Simulation summary

| compound | space group | method | result |
|---|---|---|---|
| Cs3Ce2BiTe6 | C2/m, monoclinic | r2SCAN+rVV10 | mean Bader basin volume (Cs) 40.9 Å³; mean Bader basin volume (Ce) 23.3 Å³; mean Bader basin volume (Bi) 27.1 Å³; mean Bader basin volume (Te) 50.3 Å³ |
| CsWH2F8 | P-1 | r2SCAN+U | mean Bader basin volume (Cs) 36.2 Å³; mean Bader basin volume (W) 9.4 Å³; mean Bader basin volume (H) 1.1 Å³; mean Bader basin volume (F) 16.8 Å³ |
| C13H11BrO5 | P-1 | r2SCAN+rVV10 | mean Bader basin volume (C) 9.1 Å³; mean Bader basin volume (H) 5.9 Å³; mean Bader basin volume (O) 15.2 Å³; mean Bader basin volume (Br) 36.8 Å³ |
| Y6IrCu5 | Cmmm, orthorhombic | r2SCAN | mean Bader basin volume (Y) 16.1 Å³; mean Bader basin volume (Ir) 31.2 Å³; mean Bader basin volume (Cu) 23.9 Å³ |
| Sc3Cu4Ga2 | P-3m1, trigonal | r2SCAN | mean Bader basin volume (Sc) 11.1 Å³; mean Bader basin volume (Cu) 16.8 Å³; mean Bader basin volume (Ga) 18.8 Å³ |
| C14H20BN | P21/m, monoclinic | r2SCAN+rVV10 | mean Bader basin volume (C) 9.2 Å³; mean Bader basin volume (H) 6.8 Å³; mean Bader basin volume (B) 2.2 Å³; mean Bader basin volume (N) 11.7 Å³ |
| CsKC4N6 | C2/c, monoclinic | r2SCAN | mean Bader basin volume (Cs) 37.8 Å³; mean Bader basin volume (K) 21.1 Å³; mean Bader basin volume (C) 7.7 Å³; mean Bader basin volume (N) 21.1 Å³ |
| C32H24N2O2 | P-1 | r2SCAN+rVV10 | mean Bader basin volume (C) 10.1 Å³; mean Bader basin volume (H) 6.4 Å³; mean Bader basin volume (O) 13.4 Å³; mean Bader basin volume (N) 14.9 Å³ |
| BaZr4N6 | Cmcm, orthorhombic | r2SCAN | mean Bader basin volume (Ba) 21.0 Å³; mean Bader basin volume (Zr) 11.2 Å³; mean Bader basin volume (N) 14.6 Å³ |
| Ga5P3Se2S | Pmm2, orthorhombic | r2SCAN | mean Bader basin volume (Ga) 14.5 Å³; mean Bader basin volume (P) 26.0 Å³; mean Bader basin volume (Se) 30.6 Å³; mean Bader basin volume (S) 30.3 Å³ |
| Pt3Al2 | I4/mmm | r2SCAN | mean Bader basin volume (Pt) 21.3 Å³; mean Bader basin volume (Al) 4.6 Å³ |
| MgNbO3F | C2/m | r2SCAN | mean Bader basin volume (Mg) 4.7 Å³; mean Bader basin volume (Nb) 9.9 Å³; mean Bader basin volume (O) 16.3 Å³; mean Bader basin volume (F) 14.0 Å³ |
| Ag4SbTe | P4/mmm | r2SCAN | mean Bader basin volume (Ag) 21.6 Å³; mean Bader basin volume (Sb) 26.0 Å³; mean Bader basin volume (Te) 30.7 Å³ |
| ScGa | Pm-3m, cubic | r2SCAN | mean Bader basin volume (Sc) 12.3 Å³; mean Bader basin volume (Ga) 25.0 Å³ |
| EuZnIO6 | P312, trigonal | r2SCAN | mean Bader basin volume (Eu) 16.0 Å³; mean Bader basin volume (Zn) 8.7 Å³; mean Bader basin volume (I) 8.3 Å³; mean Bader basin volume (O) 13.9 Å³ |
| PdNb2O6 | C2/c, monoclinic | r2SCAN | mean Bader basin volume (Pd) 19.9 Å³; mean Bader basin volume (Nb) 9.3 Å³; mean Bader basin volume (O) 13.1 Å³ |
| elpasolite K2NaCrF6 | - | r2SCAN+U | mean Bader basin volume (K) 18.7 Å³; mean Bader basin volume (Na) 7.3 Å³; mean Bader basin volume (Cr) 7.3 Å³; mean Bader basin volume (F) 14.6 Å³ |
| Er3Fe4Ge4 | Immm | r2SCAN | mean Bader basin volume (Er) 15.5 Å³; mean Bader basin volume (Fe) 14.3 Å³; mean Bader basin volume (Ge) 21.5 Å³ |
| Tl4V3F10 | I4/mmm, tetragonal | r2SCAN+U | mean Bader basin volume (Tl) 26.5 Å³; mean Bader basin volume (V) 9.9 Å³; mean Bader basin volume (F) 13.2 Å³ |
| Sr2SbO2Te2 | C2/m, monoclinic | r2SCAN+rVV10 | mean Bader basin volume (Sr) 18.7 Å³; mean Bader basin volume (Sb) 18.8 Å³; mean Bader basin volume (O) 15.7 Å³; mean Bader basin volume (Te) 42.4 Å³ |
| Y4ScIr5 | P4/mmm, tetragonal | r2SCAN | mean Bader basin volume (Y) 13.5 Å³; mean Bader basin volume (Sc) 9.8 Å³; mean Bader basin volume (Ir) 25.7 Å³ |
| CuAuGa2 | Imm2, orthorhombic | r2SCAN | mean Bader basin volume (Cu) 13.6 Å³; mean Bader basin volume (Au) 21.5 Å³; mean Bader basin volume (Ga) 14.5 Å³ |
| Tl6TaCl12 | R-3, rhombohedral | r2SCAN+rVV10 | mean Bader basin volume (Tl) 30.9 Å³; mean Bader basin volume (Ta) 10.9 Å³; mean Bader basin volume (Cl) 31.3 Å³ |
| Co2Ni3Cu | P4/mmm | r2SCAN | mean Bader basin volume (Co) 10.4 Å³; mean Bader basin volume (Ni) 10.9 Å³; mean Bader basin volume (Cu) 10.8 Å³ |